- ordered Cd₀.₅Zn₀.₅Se₀.₂₅Te₀.₇₅ in C2, #5, S_Te (site 1 of 2), 1 in 12: r²SCAN lattice parameter a 13.67 Å, b 6.219 Å, cell length c 6.208 Å, mean dopant–neighbour distance over the 4 closest atoms 2.513 Å, relative change in volume per atom -2.089 %
- orthorhombic ZnSiN2 in Pna21, Au substituting for Si, 1 in 8: r²SCAN+rVV10 total spin moment per cell 3 μB, largest atomic spin magnetic moment 0.658 μB
- CuRh₂W(100) surface in I4/mmm, #139, 9.6 Å film: HSE (remark: doubtful: it includes the strain energy of another functional's geometry) surface energy σ 2.81 J/m2
- Sn₄MoS₁₀ in C2/m, #12, two-dimensional (2D) nanosheet, 2 layers: HISS (remark: doubtful) computed band gap 0.96 eV
- ordered In₀.₅Ga₀.₅S₀.₁₂₅Se₀.₈₇₅ in P1, #1, V_Se⁰ (site 7 of 7), 32-atom cell, from the pure elements: r²SCAN+D3(BJ) formation energy E_f 2.43 eV
- Fe₂Ag₂Sr₃O₅S₂ in I4/mmm, #139, V_Fe⁰, 28-atom cell, from the pure elements: SOGGA (remark: not the ground state; doubtful: it includes the strain energy of another functional's geometry) formation energy E_f 2.17 eV
- Tl₃BS₃ in P2₁/m, #11, Br_S (site 2 of 2), 1 in 12: HSE computed largest energy gap near the Fermi level 1.474 eV, computed E_gap (HOMO-LUMO) 0.000 eV
- Sc₆P₂S₃O in P1̄, #2, Sb_P, 1 in 6: r²SCAN lattice parameter a 3.657 Å, b 7.337 Å, cell length c 8.256 Å, mean dopant–neighbour distance over the 6 closest atoms 2.752 Å, relative change in volume per atom 2.547 %
- ordered In₂Al₁.₅Ga₀.₅NAs₃ in Cm, #8: r²SCAN ΔHf -0.42 eV atom⁻¹
- NiCa₄O₆ in R3̄c, #167, Sc_Ca (8-fold site), 12.5% Sc: HSE (remark: doubtful) computed largest energy gap near the Fermi level 2.145 eV
- TaC in P63/mmc, Zr substituting for Ta, 1 in 18: r²SCAN lattice parameter a 3.150 Å, cell length c 5.516 Å, mean dopant–neighbour distance over the 6 closest atoms 2.337 Å, relative change in volume per atom 0.897 %
- Sn₂OFBr(110) surface in Cmme, #67, 5.1 Å film: r²SCAN+D3(BJ)-ATM E_vac − E_CBM 2.53 eV